With AM05, we obtain for Ta4MoRuC2N4 (space group No. 8) (ε_biax = +0.5% in the (001) plane) a calculated band gap of 0.00 eV.
Calculations on BaYb$_{2}$NiO$_{5}$ (space group Immm, #71) (+1.5% uniaxial strain along [001], other dimensions held) with DFT-PBEsol (remark: doubtful) yield an energy relative to the unstrained cell of 2.237 meV/atom and a uniaxial stress, positive in tension of 3.830 GPa.
With PET-MAD-S 1.6 (machine-learned potential), we obtain for LaSc3As4Se4 (space group Pm) (+2.25% biaxial strain in the (010) plane, other dimensions held) an energy relative to the unstrained cell of 9.064 meV/atom and a mean in-plane stress, positive in tension of 2.757 GPa.
Calculations on V$_{3}$Pt (space group Pm-3m, #221) with rMS-RPBEl yield a density of states within about 0.2 eV of the Fermi level of 1.532 states/eV per atom and a mean Fermi velocity of 2.775 10⁵ m/s.
With DFT-r2SCAN, we obtain for Ca$_{3}$HgO (space group Pm-3m, #221) (on the lattice of Ca3ZnO) a density of states within about 0.2 eV of the Fermi level of 0.534 states/eV per atom and an elastic constant C44 of 45.93 GPa.
Calculations on Cu3GeO4 (space group I-42m) with TM yield a net moment of 0.13 μB per atom.
With DFT (LDA), we obtain for Cu2InGaS4 (space group I-42m) (at 1.5 GPa) a calculated band gap of 0.23 eV.
Calculations on C14H24Sn2 (space group C2/m) with HSE06+D3 yield a volume of 10.9 Å³ per atom.
Calculations on Ag$_{2}$CdSiSTe$_{3}$ (space group Cm, #8) with DFT-r2SCAN yield a volume of 28.9 Å³ per atom.
Calculations on Pd$_{7}$Al$_{3}$ (space group C2/m, #12) with SCAN+rVV10 (remark: doubtful: it includes the strain energy of another functional's geometry) yield an energy of formation of -0.84 eV per atom.
With TASK, we obtain for Cu$_{3}$AgGa$_{2}$Al$_{2}$Te$_{8}$ (space group C2, #5) (+1.6% biaxial strain in the (001) plane) a calculated band gap of 0.64 eV.
Calculations on PbHgSe$_{2}$ (space group Amm2, #38) (at 1 GPa) with SCAN yield a calculated band gap of 0.00 eV.
Calculations on Ag$_{12}$In$_{3}$Au (space group Fmm2, #42) with DFT-r2SCAN (remark: doubtful: the average over energy may be far from the value at the Fermi level itself, and can even change the other way) yield a density of states within about 0.4 eV of the Fermi level of 0.277 states/eV per atom.
Calculations on CsY$_{2}$TlS$_{4}$ (space group P-6m2, #187) with SG4 yield an elastic constant C13 of 28.72 GPa, an elastic constant C33 of 90.11 GPa, an elastic constant C44 of 25.86 GPa, a Poisson's ratio (Hill average) of 0.262, a longitudinal speed of sound in a polycrystal of 4.053 km/s and a transverse speed of sound in a polycrystal of 2.301 km/s.
Calculations on Ni$_{4}$AgAl$_{3}$ (space group P4/mmm, #123) with DFT-r2SCAN yield an energy of formation of -0.45 eV per atom.
Calculations on Ge$_{2}$ZrSnO$_{6}$ (space group Pm, #6) with SevenNet-l3i5 (machine-learned potential) yield an energy of formation of -1.76 eV per atom.